DFT results

We ran scalar-relativistic LDA on a single gas-phase pair of neutral F and Ti atoms (lowest-lying state found, central collision (b = 0), energy in the centre-of-mass frame) (remark: not checked against measurements) and found that its apsis of the collision at 1 eV is 1.251 Å, its apsis of the collision at 3 eV is 1.216 Å, its apsis of the collision at 10 eV is 1.123 Å, its apsis of the collision at 30 eV is 0.966 Å, its apsis of the collision at 100 eV is 0.748 Å and its apsis of the collision at 300 eV is 0.567 Å.

We ran r²SCAN+rVV10 on the etch step (*O)3Si(OH) + H2O(g) + H2O(g) → (*O)2Si(OH)2 + *OH + H2O(g) (H2O breaking the Si-O back bond, with a second H2O as the proton's relay) on amorphous SiO2 with a surface OH density of 4.1 nm⁻² (four-coordinate Si site, Si-O = 1.60/1.63/1.64/1.64 Å in the initial state, 1.64 Å bond dissociates, 1.45 nm² periodic cell) (remark: not checked against measurements; a better way to the gas may need less; one patch of a glass that a learned potential made; one site of one small amorphous model; the surface is metastable, as it has a lower form) and found that its desorption energy of the gas-phase product is 0.42 eV.

When Ru(tmm)(CO)3 adsorbed on Ru(0001) precovered with 1.9 tmm per nm² (1.59 nm² cell, tmm: trimethylenemethane) is calculated with rev-vdW-DF2, the shortest ruthenium-ruthenium bond from adsorbate to surface is 2.67 Å, the minimum bond length from adsorbed-species carbon to surface ruthenium is 2.01 Å, the minimum bond length from adsorbed-species oxygen to surface ruthenium is 2.21 Å, the length of the longest Ru-C bond within the adsorbed species is 2.31 Å, the maximum C-C bond length within the adsorbate is 1.49 Å and the internal C-H bond length of the adsorbate is 1.14 Å.

We ran harmonic transition-state theory on optB88-vdW//rev-vdW-DF2 on the reaction RhCl(CO)2* + SiH3* → Rh(CO)2* + SiH3Cl* on Si-terminated MnP-type RhSi(011) (axes b < a < c) (remark: the same calculation in rev-vdW-DF2 missed its lab check on barriers; further bonds break past the saddle) and found that its log10 k_fwd (s⁻¹ per site, unit coverages) at 200 °C is 3.8, its log10 k_fwd (s⁻¹ per site, unit coverages) at 300 °C is 5.5, its log10 k_fwd (s⁻¹ per site, unit coverages) at 400 °C is 6.7 and its base-10 logarithm of the per-site reverse rate constant in s⁻¹ at 300 °C and unit coverages is 7.9.

We ran DFT-r2SCAN on an O atom (bonded to 1 In, 1 Ga and 2 Zn; 2.72 Å from the defect) at interstitial H (charge +1; as a hydroxyl; nearest metals Zn at 2.4 Å, In at 2.4 Å, Zn at 2.5 Å, Zn at 2.7 Å and Zn at 2.7 Å) in amorphous In-Ga-Zn-O (In:Ga:Zn = 1:3:2) (remark: not checked against measurements; a learned potential made the glass; without the cell's charged background, about 0.2 eV higher per unit of positive charge; with the core hole its sign may differ) and found that its initial-state chemical shift of the O 1s binding energy from its mean in the defect-free film is 0.00 eV and its O 1s binding energy shift in the initial-state approximation, relative to the same atom without the defect is 0.01 eV.

We ran CCSD(T)//PBE0-D3(BJ) on the gas-phase reaction SnMe3(GeH3) → SnMe3 + GeH3 and found that its BDE at 298 K is 276.0 kJ mol⁻¹.

When the gas-phase oxygen transfer RhCl(CO)2 + N2O → RhOCl(CO)2 + N2 is calculated with ωB97X-D3(BJ), the entropy of the singlet transition state relative to the separated reactants at 298 K and 1 bar is -134.0 J/(mol K) and the ZPE correction to the singlet barrier height measured from the isolated reactants is -7.2 kJ mol⁻¹.

When bis(dimethylamino)dimethylsilane adsorbed on amorphous Si3N4 with 4.3 NH2 and 4.3 NH per nm² (1.16 nm² cell) is calculated with transition-state theory on HSE06-D3(BJ)//r²SCAN+rVV10 (remark: not checked against measurements; one patch of a glass that a learned potential made; the slab has a lower form), the Arrhenius E_des for intact molecular desorption at 250 °C is 0.70 eV, the base-10 logarithm of the rate constant for desorption of the intact molecule in s⁻¹ at 150 °C is 9.9, the base-10 logarithm of the rate constant for desorption of the intact molecule in s⁻¹ at 250 °C is 11.5 and the base-10 logarithm of the rate constant for desorption of the intact molecule in s⁻¹ at 350 °C is 12.5.

We ran r²SCAN + T-matrix and Boltzmann transport on a gold dopant on a magnesium site (AuMg) in MgO (magnesium oxide) (charge state +1, 2 unpaired electrons, free-carrier scattering neglected, defect concentration 1 × 10²⁰ cm⁻³) (remark: this method missed its lab check on dopants that give free carriers; the defect's scattering is probably a little low; leaves out scattering by the defect's spin or reorientation) and found that its mean defect scattering rate of 2 THz phonons is 7.7 ns⁻¹, its mean defect scattering rate of 3 THz phonons is 130 ns⁻¹, its mean defect scattering rate of 4 THz phonons is 450 ns⁻¹, its mean defect scattering rate of 6 THz phonons is 77 ns⁻¹, its mean defect scattering rate of 8 THz phonons is 53 ns⁻¹ and its mean defect scattering rate of 12 THz phonons is 150 ns⁻¹.

We ran PBEsol ΔSCF on r²SCAN+rVV10 geometries on a C atom (in C6H6N; bonded to H and 2 C, and to W of the surface; C-C 1.43 to 1.46 Å, C-surface W 2.49 Å) of the adsorbed product of the step aniline → NHPh* + H* (aniline dissociates at a bond to H) on uncovered (110) face of tungsten (θ = 0.88 nm⁻²) (remark: its lab check passed, but had no case like this; the product may have lower forms) and found that its binding energy of the C 1s photoemission line (zero at the Fermi level, calibrated using one measured line) is 284.60 eV.

We ran optB88-vdW on rev-vdW-DF2 geometries on an ordered monolayer of the phosphonic acid C4H11O3P (R-PO(OH)2 → RPO3H* + H*, R = butyl, H* on a surface anion) on bare α-Al2O3(0001) slab (remark: this kind of calculation missed its lab check; at one density or more, protons moved, so the layer isn't quite the equation's product; at one density or more, includes a rearrangement of the surface) and found that its most favourable monolayer density in terms of energy per molecule (of 2.56, 3.41 and 5.11) is 2.56 molecules/nm².

When gaseous InH2(AsH3) (name: (arsine)dihydridoindium) is calculated with ωB97X-D3(BJ), the In–H interatomic distance (central atom to ligand) is 1.744 Å, the In–As interatomic distance is 2.806 Å, the As-In-H bond angle is 95 degrees and the ∠H–In–H is 121 degrees.

We ran harmonic transition-state theory on RPBE//rev-vdW-DF2 on the surface dissociation step C2H6(ad) → 2 CH3(ad) on CoSi(100), Co/Si termination and found that its base-10 logarithm of the per-site reverse rate constant in s⁻¹ at 300 °C and unit coverages is -6.0 and its log10 of the reactive sticking coefficient at 300 °C is -24.7.

When the etch step (*Si)2Si(OH)2 + H2O(g) → (*Si)Si(OH)3 + *SiH (H2O breaking the Si-Si back bond; once the site has reacted with 1 H2O) on H/Si(111) at a coverage of one H on every top-layer Si atom (lateral cell size: 1.15 nm²) is calculated with HSE06-D3(BJ)//r²SCAN+rVV10 with a ωB97M-V cluster correction (remark: not checked against measurements), the E_ads of the reactant (negative if bound) is -0.43 eV and the energy of the product state with respect to the non-interacting reactants is -0.80 eV.

When the reaction O-H* + HfCp2Cl2 → O-Hf(C5H5)2Cl* + HCl (HfCp2Cl2 = dichlorobis(cyclopentadienyl)hafnium) at a full inhibitor layer of aniline (bound by aniline + OH* → C6H6N* + H2O; 4.2 per nm²), less one molecule per cell, on amorphous HfO2 with 6.7 OH/nm² (1.19 nm² periodic slab, gas held at 10 Pa) is calculated with transition-state theory on HSE06-D3(BJ)//r²SCAN+rVV10 (remark: not checked against measurements; a surface atom is drawn up, over an unknown barrier; from a constrained structure, not a true saddle; one patch of a glass that a learned potential made; with estimated vibrations), the log10 of the net turnover frequency in s⁻¹ at 150 °C, neglecting competing reactions is -16.9, the log10 of the net turnover frequency in s⁻¹ at 250 °C, neglecting competing reactions is -13.4 and the log10 of the net turnover frequency in s⁻¹ at 350 °C, neglecting competing reactions is -11.1.

We ran r²SCAN+rVV10 on a hexagonal wurtzite Al0.67Sc0.33N(0001) slab between the Nb-terminated (111) surfaces of two NbN electrodes shorted together (8 cation layers thick, ordered alloy with minority cations in zigzag chains, rock-salt NbN strained to match the film, abrupt interfaces, single domain) (remark: not checked against measurements) and found that its minimum principal strain of the electrode matched to the film (tensile positive) is 4.5 % and its principal strain ε_max of the electrode constrained to the film lattice (negative if compressive) is 5.0 %.

We ran r²SCAN+rVV10 on a bilayer of α-In2Se3-type In2S3 (fourfold side down) on α-In2Se3-type In2S3 (fourfold side up) sliding from AcBbA BcCaB to AcBbA CaAbC stacking (stacking sequence read from the bottom up, capital letters denote anions) (remark: not checked against measurements; a layer's own planes slip at some shifts, so it may keep its form only by symmetry) and found that its a (fixed at the monolayer value) is 3.868 Å, its change in electrostatic potential difference across the slab (vacuum above minus vacuum below) is -39.1 mV, its half the magnitude of the change in 2D out-of-plane polarization on switching is 0.173 pC/m, its interlayer binding energy is 15.44 meV/Å^2 and its peak shear stress between the layers is 347 MPa.

We ran r²SCAN+rVV10 on rescaled rev-vdW-DF2 geometries on the RhAl(110) slab with one Br atom substituted at the Al site 2.2 Å below its Al/Rh-terminated surface (remark: the same calculation in rev-vdW-DF2 missed its lab check on pure metals) and found that its substitution energy of Br for Al (Br referenced to gas-phase HBr minus ½ H2, Al to solid Al) is 6.03 eV and its segregation energy ΔE_seg referenced to a like site 4.3 Å beneath the surface (negative values favour this site) is -0.72 eV.

When the gas-phase reaction SiH2Me2 + HF → SiHMe2F + H2 is calculated with ωB97M(2)//PBE0-D3(BJ) (remark: not checked against measurements; the barrier from the reactants' complex may be much higher), the enthalpy of activation, ΔH‡, at T = 298 K for a single step, with separated reactants as the zero of enthalpy is 119.8 kJ mol⁻¹.

When the N-N pair (interstitial N) in Al (Fm-3m) (108-site supercell) is calculated with PBEsol on rescaled r²SCAN geometries (remark: not checked against measurements; takes r2SCAN's k-mesh correction, which is too large for this functional; the interaction reaches far, so further shells and periodic images may matter; only an order of magnitude, with no vibrational entropy), the log₁₀ Keq for the pairing reaction X + Y ⇌ XY at 100 °C (dilute limit, concentrations normalized per host atom) is 4.7 and the log₁₀ Keq for the pairing reaction X + Y ⇌ XY at 400 °C (dilute limit, concentrations normalized per host atom) is 2.9.

We ran RPBE ΔSCF on r²SCAN+rVV10 geometries on a V atom (bonded to 4 O) of gaseous triisopropoxooxovanadium (VO(OiPr)3) (molecule in isolation) (remark: its lab check passed, but lacked some of these elements; less sure for a transition metal in a compound) and found that its V 2p3/2 XPS chemical shift with respect to V bound to O and 3 Cl in gas-phase VOCl3 is -2.06 eV.

We ran DFT-r2SCAN on an O atom (bonded to 3 In and 1 Zn; 3.48 Å from the defect) at an O vacancy holding one H (charge -1; as H on metal; the missing O was bonded to 3 In and 1 Ga; nearest metals In at 1.6 Å, In at 1.8 Å, In at 2.2 Å, Zn at 3.5 Å and Ga at 3.6 Å) in am-InGaZnO4 (remark: not checked against measurements; a learned potential made the glass; metals trap two of the electrons, and in HSE06 such forms are almost never as stable as charge +1; without the cell's charged background, about 0.2 eV higher per unit of positive charge; with the core hole its sign may differ) and found that its initial-state chemical shift of the O 1s binding energy from its mean in the defect-free film is 0.17 eV and its O 1s binding energy shift in the initial-state approximation, relative to the same atom without the defect is -0.11 eV.

We ran r²SCAN+rVV10 on the reaction H* + H* → H2(g) (recombinative desorption) at two bonded surface atoms (Al-H and N-H) on otherwise clean AlN(11-20) (1.07 nm² cell) and found that its ZPE contribution to the activation energy is -0.10 eV and its zero-point vibrational energy (ZPVE) correction to the reaction energy for forming the separated products is -0.20 eV.

When the aqueous cleavage of the Si-H bond of SiH-H on an edge of a ten-atom cage cut from silicon and capped with H, as on a (100) face (a cluster model of silicon) by F⁻ (3 further explicit waters, etchant at 1 mol/L, associative path) is calculated with r²SCAN-D4/SMD//B3LYP-D4 (remark: this method missed its lab check; the change with temperature is unreliable), the log10 k (Eyring, per bond, k in s⁻¹, 80 °C, 1 M etchant) is -4.0.